Simulation summary

When FeGa13 (space group C2/m) is calculated with DFT (r2SCAN), the mean density of states in a window of roughly ±0.4 eV centred on E<sub>F</sub> is 0.373 states/eV per atom.
When HfNbSi2O8 (space group P2) (-3.6% uniaxial strain along [100]) is calculated with DFT-PBEsol (remark: doubtful: the average over energy may be far from the value at the Fermi level itself, and can even change the other way), the mean density of states in a window of roughly ±0.4 eV centred on E<sub>F</sub> is 0.304 states/eV per atom.
When orthorhombic PtRh<sub>2</sub>Ni<sub>3</sub>Al<sub>6</sub> intermetallic (space group Pmm2, No. 25) is calculated with DFT-PBEsol, the mean density of states in a window of roughly ±0.4 eV centred on E<sub>F</sub> is 0.446 states/eV per atom.
When SnTe2 (space group Fd-3m) is calculated with DFT-PBE, the mean density of states in a window of roughly ±0.4 eV centred on E<sub>F</sub> is 0.630 states/eV per atom.
We ran DFT (LDA) on trigonal titanium telluride Ti<sub>2</sub>Te<sub>3</sub> (space group P-31c, No. 163) (uniaxially strained by +1.6% along [0001], zero transverse strain) and found that its mean density of states in a window of roughly ±0.4 eV centred on E<sub>F</sub> is 0.857 states/eV per atom.
When orthorhombic GeSiSn<sub>2</sub>Te<sub>8</sub> (space group Pmmm, No. 47) is calculated with DFT-PBE, the mean density of states in a window of roughly ±0.4 eV centred on E<sub>F</sub> is 0.825 states/eV per atom.
When Ir3Ge7 (space group Im-3m) (+1% uniaxial strain along [001], other dimensions held) is calculated with DFT (r2SCAN), the mean density of states in a window of roughly ±0.4 eV centred on E<sub>F</sub> is 0.177 states/eV per atom, the total energy per atom referenced to zero strain is 1.357 meV/atom and the uniaxial stress (tension positive) is 2.846 GPa.
When tetragonal calcium lanthanum carbide CaLaC<sub>12</sub> (space group P4/mmm, No. 123) (in the SrLaC<sub>12</sub> lattice) is calculated with rev-vdW-DF2, the mean density of states in a window of roughly ±0.4 eV centred on E<sub>F</sub> is 0.658 states/eV per atom.
We ran DFT (r2SCAN) on ZrTi3Re8 (space group P3m1) and found that its mean density of states in a window of roughly ±0.4 eV centred on E<sub>F</sub> is 0.991 states/eV per atom.
When orthorhombic tantalum molybdenum sulfide TaMo<sub>3</sub>S<sub>8</sub> (space group Imm2, No. 44) (+0.5% strain applied along the [001] axis) is calculated with vdW-DF (remark: doubtful), the mean density of states in a window of roughly ±0.4 eV centred on E<sub>F</sub> is 0.240 states/eV per atom.
We ran DFT-PBEsol on tetragonal lead ruthenium oxide Pb<sub>3</sub>Ru<sub>2</sub>O<sub>7</sub> (space group I4/mmm, No. 139) and found that its mean density of states in a window of roughly ±0.4 eV centred on E<sub>F</sub> is 0.546 states/eV per atom and its spin polarization around the Fermi energy is 1.32 %.
We ran PW91 on hexagonal molybdenum boride MoB<sub>2</sub> (space group P6<sub>3</sub>/mmc, No. 194) and found that its mean density of states in a window of roughly ±0.4 eV centred on E<sub>F</sub> is 0.296 states/eV per atom.
When monoclinic rhenium tungsten molybdenum telluride Re<sub>2</sub>WMoTe<sub>8</sub> (space group Pm, No. 6) (under 3 GPa) is calculated with PBE+D3(BJ), the mean density of states in a window of roughly ±0.4 eV centred on E<sub>F</sub> is 0.410 states/eV per atom.
When AlC<sub>2</sub>Ti<sub>3</sub> MAX phase is calculated with DFT (LDA), the mean density of states in a window of roughly ±0.4 eV centred on E<sub>F</sub> is 0.339 states/eV per atom.
We ran r²SCAN+rVV10 on monoclinic Ge<sub>2</sub>IrNi<sub>7</sub>Si<sub>6</sub> (space group Pm, No. 6) ((001) plane strained biaxially by +1%) and found that its mean density of states in a window of roughly ±0.4 eV centred on E<sub>F</sub> is 0.280 states/eV per atom.
We ran DFT (LDA) on monoclinic CCrNTi (space group Cm, No. 8) and found that its mean density of states in a window of roughly ±0.4 eV centred on E<sub>F</sub> is 0.517 states/eV per atom and its max. atomic spin moment m<sub>s</sub> is 1.259 Bohr magnetons.